LDA predicts that monoclinic InBi₂S₄I (C2/m, #12) (remark: doubtful: it includes the strain energy of another functional's geometry) has a heat of formation of -0.58 eV/atom.
HSE06 gives rhombohedral SnIn₂Pt₄Ca (R3̄m, #166) a heat of formation of -0.66 eV/atom.